With r2SCAN+rVV10, we obtain for tetragonal Cu11Mg2BeInSn5Te20 (I-4) (anion: Te) an energy change on hydrolysis to give H2Te of -1.16 eV per H₂O.